Computed values

With r2SCAN meta-GGA, we obtain for a neutral P vacancy in NdPO4 (space group P21/c) (P-rich) a defect formation energy (no ionic relaxation) of 16.72 eV and a net magnetic moment change without the 4f contribution of 1 Bohr magnetons.
With HSE06 hybrid DFT, we obtain for a (001) slab of akermanite Ca2MgSi2O7 (top layer a half-occupied layer of Ca, then 2 O, from the bulk band edges) an E_vac − E_VBM of 4.86 eV.
With r2SCAN with HSE06 band edges, we obtain for S on the Si site (S_{Si}) in Ag2 Be1 S4 Si1 (space group I-4) a no. of unpaired electrons for defect charge +2 of 0.00, a no. of unpaired electrons for defect charge +1 of 1, a no. of unpaired electrons for defect charge 0 of 0.00, a no. of unpaired electrons for defect charge -1 of 1, a no. of unpaired electrons for defect charge -2 of 0.00 and a no. of unpaired electrons for defect charge -4 of 0.00.
With HSE06 hybrid DFT, we obtain for Mg on Ti's site next to Mg on Ti's site in anatase TiO2 (space group I41/amd) (remark: the host may rearrange around Mg_Ti–Mg_Ti(0); the host may rearrange around Mg_Ti–Mg_Ti(-1)) an acceptor ionization energy (0/−1) of 0.95 eV and a (0/−1) acceptor level below the conduction band of 2.70 eV.